Al$_{2}$Au$_{2}$Th (P4/nmm, #129), +1.5% biaxial strain parallel to (110), zero out-of-plane strain by r2SCAN => average nearest-neighbor distance 2.724 Å, shortest bond length from Th to its first coordination sphere 3.340 Å, longest center-to-vertex distance in the Th coordination polyhedron 3.482 Å
As$_{2}$Sn$_{2}$O$_{7}$ (Fd$\bar{3}$m, #227) by r2SCAN+D3(BJ)-ATM => atomic volume 12 Å³ per atom
Rb$_{3}$PBr$_{6}$ (Fm$\bar{3}$m, #225), at p = 1 GPa by PET-OMAD-S (machine-learned potential) => atomic volume 35 Å³ per atom
Pb3ZrHf2O9 (P4mm) by r2SCAN (remark: doubtful: it includes the strain energy of another functional's geometry) => E$_{f}$ -2.7 eV/atom
SnTiBa$_{2}$O$_{6}$ (P4/mmm, #123) by PBE => atomic volume 14 Å³ per atom
TaScO$_{2}$ (Pnnm, #58), -0.5% isotropic strain within the (100) plane by PBEsol => lattice parameter a 4.957 Å, lattice parameter b 6.057 Å, unit-cell parameter c 2.816 Å, calculated density 10.13 g/cm3, average nearest-neighbor distance 2.227 Å, shortest bond length from O to its first coordination sphere 2.226 Å
InGa2Al3As6 (Cm) by PBEsol => shortest bond length from Ga to its first coordination sphere 2.457 Å, longest center-to-vertex distance in the Ga coordination polyhedron 2.493 Å
In$_{2}$Sb$_{2}$AlP$_{5}$ (Cm, #8) by PBEsol => calculated density 4.426 g/cm3, average nearest-neighbor distance 2.496 Å, lattice parameter a 12.15 Å, lattice parameter b 4.131 Å, unit-cell parameter c 10.92 Å, angle between the a and c axes of the conventional cell 116.4 °
ordered W$_{0.5}$Mo$_{0.5}$ (Cmmm, #65), +4.5% isotropic strain within the (010) plane by PBE => density of states within about 0.2 eV of the Fermi energy 0.575 states/eV per atom, average v$_{F}$ 7.321 10⁵ m/s, strain-induced change in total energy 83.64 meV per atom, average in-plane stress (σ$_{xx}$ + σ$_{yy}$)/2 (tensile > 0) 17.43 GPa
NbFeAs$_{2}$Cl$_{2}$ (P$\bar{6}$m2, #187), +1% isotropic strain within the (0001) plane by r2SCAN+rVV10 => theoretical band-gap energy 0.0 eV
rock-salt CsH (Fm-3m) by PBE0@PBE => theoretical direct gap E$_{g}$,dir 3.847 eV; vs experiment: band gap = 4.4 eV (at zero pressure)
ordered Sc$_{0.25}$In$_{0.5}$Ga$_{0.25}$N (Cm, #8), at p = 2.5 GPa by PBEsol => electron band mass 0.15 m_0
half-Heusler ErNiSb (F-43m) by r2SCAN => average v$_{F}$ 1.182 10⁵ m/s, highest spin moment of any atom 2.884 Bohr magnetons
NbMoS4 (P-6m2), +0.75% uniaxial strain along [11-20] by PBE+D3(BJ) => atomic volume 18 Å³ per atom
Zr$_{2}$HfCN$_{2}$ (P3m1, #156), ε_[0001] = +2.4%, uniaxial by PET-OMAD-S (machine-learned potential) => atomic volume 12 Å³ per atom
Sn$_{2}$Ag$_{3}$Au$_{3}$ (Pmm2, #25) by WC => density of states within about 0.2 eV of the Fermi energy 0.309 states/eV per atom
Mo$_{5}$W$_{2}$ (C2/m, #12), ε_[001] = -1.5%, uniaxial by SevenNet-l3i5 (machine-learned potential) => strain-induced change in total energy 1.768 meV per atom, longitudinal stress in uniaxial tension (+) or compression (−) -2.351 GPa
TiHf$_{6}$C$_{7}$ (R$\bar{3}$m, #166) by SevenNet-0 (machine-learned potential) => E$_{f}$ -1.0 eV/atom
α-Bi2SeO5 (Aem2), -4.5% biaxial strain in the (100) plane, other dimensions held by HSE06 => theoretical direct gap E$_{g}$,dir 3.673 eV
Mg2CdCaSe4 (Cm), +3% biaxial strain in the (001) plane by GLLB-SC => hole effective mass (harmonic mean over directions) 0.882 m_0
rock-salt VO (Fm-3m) by LDA => density of states within about 0.4 eV of the Fermi energy 0.821 states/eV per atom, highest spin moment of any atom 1.399 Bohr magnetons
PdCoB (Ima2, #46) by PBE (remark: doubtful: it includes the strain energy of another functional's geometry) => E$_{f}$ 0.0 eV/atom
AlTi$_{3}$C (Pm$\bar{3}$m, #221), at p = 6 GPa by PBE => theoretical band-gap energy 0.0 eV
Ni$_{4}$Pt$_{2}$Fe (R$\bar{3}$m, #166), -2.4% isotropic strain within the (0001) plane by PBE => lattice parameter a 2.590 Å, unit-cell parameter c 44.69 Å, calculated density 13.07 g/cm3, average nearest-neighbor distance 2.524 Å, shortest bond length from Pt to its first coordination sphere 2.590 Å, longest center-to-vertex distance in the Pt coordination polyhedron 2.701 Å
Zn$_{6}$STe$_{5}$ (Cm, #8), +2% isotropic strain within the (010) plane by PBE => theoretical band-gap energy 0.6 eV
ordered MgSn$_{0.5}$Si$_{0.5}$N$_{2}$ (I$\bar{4}$, #82), +1.5% isotropic strain within the (100) plane by MACE-MPA-0+D3(BJ) (machine-learned potential) => strain-induced change in total energy 3.044 meV per atom, average in-plane stress (σ$_{xx}$ + σ$_{yy}$)/2 (tensile > 0) 2.608 GPa
NiCoCaSb$_{2}$ (I$\bar{4}$m2, #119) by r2SCAN => density of states within about 0.2 eV of the Fermi energy 0.483 states/eV per atom, spin polarisation in the vicinity of the Fermi level -28.70 %, highest spin moment of any atom 1.271 Bohr magnetons
tetragonal perovskite barium titanate, -3.6% isotropic strain within the (001) plane by HSE03 => theoretical direct gap E$_{g}$,dir 3.995 eV; vs experiment: unstrained BaTiO3 (tetragonal, P4mm): smallest direct gap = 3.05 eV (single crystal, 298 K, from k^2 extrapolation, optical absorption edge)
ordered Sn$_{0.5}$Si$_{0.25}$Ge$_{0.25}$O$_{2}$ (Immm, #71), +1% isotropic strain within the (001) plane by MACE-MPA-0 (machine-learned potential) => atomic volume 11 Å³ per atom
Hf3TiO8 (I-42m), at 4 GPa by PET-OMAD-S+D3(BJ) (machine-learned potential) => atomic volume 10 Å³ per atom
FeB-type MnB (Pnma) by MACE-MPA-0 (machine-learned potential) => E$_{f}$ -0.6 eV/atom; vs experiment: formation enthalpy = -75.3 kJ/mol (orthorhombic, 298.15 K)
TaVO$_{4}$ (I4$_{1}$md, #109), -2% isotropic strain within the (001) plane by PBEsol => density of states within about 0.4 eV of the Fermi energy 0.360 states/eV per atom, spin polarisation in the vicinity of the Fermi level 93.48 %, highest spin moment of any atom 1.744 Bohr magnetons, strain-induced change in total energy 11.56 meV per atom, average in-plane stress (σ$_{xx}$ + σ$_{yy}$)/2 (tensile > 0) -8.251 GPa